Calculated properties

Q: What does r2SCAN meta-GGA give for CaNiN (P42/mmc)?
A: The plasma frequency is 0.41 eV, the rms Fermi velocity is 1.83 ×10⁵ m/s, the resistivity times mean free path is 620 ×10⁻¹⁶ Ω m², the lowest plasma frequency is 0.38 eV, the highest plasma frequency is 0.42 eV and the resistivity times mean free path along best axis is 555 ×10⁻¹⁶ Ω m².

Q: What does r2SCAN+rVV10 give for SrIrGe (P4/nmm)?
A: The plasma frequency is 2.44 eV, the rms Fermi velocity is 3.64 ×10⁵ m/s, the resistivity times mean free path is 31.8 ×10⁻¹⁶ Ω m², the lowest plasma frequency is 2.18 eV, the highest plasma frequency is 2.55 eV and the resistivity times mean free path along best axis is 30.2 ×10⁻¹⁶ Ω m².

Task: estimate the r2SCAN+rVV10 result for Cs3AuCl (P2_1/m).
Answer: plasma frequency 0.20 eV, rms Fermi velocity 1.33 ×10⁵ m/s, lowest plasma frequency 0.17 eV and highest plasma frequency 0.25 eV

Task: estimate the r2SCAN meta-GGA result for Ba2SrIn (P4/mmm).
Answer: plasma frequency 2.38 eV, rms Fermi velocity 3.99 ×10⁵ m/s, resistivity times mean free path 38.4 ×10⁻¹⁶ Ω m², lowest plasma frequency 1.45 eV, highest plasma frequency 2.72 eV and resistivity times mean free path along best axis 29.4 ×10⁻¹⁶ Ω m²